tetragonal K7O2I2Cl [I4/mmm]
functional: r2SCAN+rVV10
mean Bader effective charge QB of K: 0.80 e
mean Bader effective charge QB of O: -1.52 e
mean Bader effective charge QB of I: -0.83 e
mean Bader effective charge QB of Cl: -0.88 e

triclinic C14H6BiClN2O4 [P-1]
functional: r2SCAN
r²SCAN energy gap without spin-orbit interaction: 2.48 eV

Rb2NaCrCl6 [Fm-3m]
functional: HSE06
maximum absolute local magnetic moment on Cr (atomic-sphere integration): 2.75 μB

ScZr4Zn [P4/mmm]
functional: r2SCAN
reflectivity at 450 nm: 51 %
reflectivity at 550 nm: 56 %
reflectivity at 633 nm: 56 %
reflectivity at 650 nm: 56 %